Formula, System, measured, Method, Theoretical maximum gap around the Fermi energy [eV], Theoretical energy gap between occupied and unoccupied states [eV]
antifluorite Li2O, "Ir_Li defect, 1 in 32", undoped Li2O (Fm-3m): band gap 8.0 eV (single crystal), PBEsol, 1.339, 0.000